According to hybrid DFT (HSE06), a neutral strontium monovacancy (V_Sr) (site 2 of 2) in CaSr4Te5 in No. 139 (30-atom supercell, referenced to the pure elements) (remark: doubtful: it includes the strain energy of another functional's geometry) has a formation enthalpy of 6.4 eV. According to DFT (PBEsol), zinc replacing indium (Zn_In) in In4NiPd in No. 69 (site fraction 1/16) has a density of electronic states g(E) within roughly 0.4 eV on either side of the Fermi level of 0.447 states/eV per atom. Experimentally, O2Sn (tetragonal, P42/mnm) has a formation enthalpy of -581 kJ/mol (293 K). At the hybrid DFT (HSE06) level, scrutinyite-type O2Sn shows an E_form of -1.7 eV per atom. According to DFT (r2SCAN), Br3ClMgRb2 in No. 71 has a mean atomic volume of 32 Å³/atom. According to DFT (r2SCAN), the (11-20) surface of HgP2 in Cm (10.0 Å film) (remark: doubtful) has an electron work function of 4.7 eV. According to DFT (r2SCAN), a neutral tin-on-germanium antisite (Sn_Ge) (site 6 of 6) in Ge3Sn in No. 160 (cell size N_atoms = 32) has a density of electronic states g(E) within roughly 0.4 eV on either side of the Fermi level of 0.062 states/eV per atom. According to DFT (r2SCAN), HfPtSr(100) in No. 129 (7.0 Å thick film) has a density of electronic states g(E) within roughly 0.2 eV on either side of the Fermi level of 1.137 states/eV per atom. According to r2SCAN+rVV10, a 2D sheet of Bi2PbS4 in No. 166 (1 monolayer) has an energy of cleavage of 0.3 J/m^2. According to EV93, AgAl2AuSTe3 in No. 1 has a harmonic average of the effective mass of holes over crystal directions of 0.297 mₑ. According to DFT (r2SCAN), Nb5Mo7Pt2Al2 in Pm has a lattice parameter along the a axis of 7.128 angstrom, a b lattice parameter of 5.073 angstrom and a lattice constant c of 7.132 angstrom. At the vdW-DF3-opt2 level, W substituting for Ir in Nb3Ir in Pm-3n (1 in 8) (remark: doubtful: it includes the strain energy of another functional's geometry) shows a substitutional energy of 1.5 eV. At the hybrid DFT (HSE06) level, Co2NiW in No. 119 (remark: doubtful: it includes the strain energy of another functional's geometry) shows an E_form of 0.1 eV per atom. According to DFT (r2SCAN), molybdenum replacing titanium (Mo_Ti) (site 2 of 3) in C2TaTi in No. 166 (with 25% molybdenum) has a lattice parameter along the a axis of 3.114 angstrom, a lattice constant c of 60.89 angstrom, an avg. dopant–NN distance (6 neighbors) of 2.192 angstrom and a relative variation of the volume per atom of -0.018 %. At the r2SCAN+SOC level, silicon replacing gallium (Si_Ga) in CGaMo2 MAX phase in No. 194 (site fraction 1/8) shows a density of electronic states g(E) within roughly 0.4 eV on either side of the Fermi level of 0.539 states/eV per atom. According to PBEsol+DMFT, the (110) surface of FePt2Au in P4/mmm (5.9 Å film) has a largest persistent d-electron local moment in the paramagnet of 2.973 μB and an instantaneous d-shell moment (maximum over sites) of 3.103 μB. At the DFT (r2SCAN) level, Ge3Si11 in No. 8 shows an E_form of 0.0 eV per atom.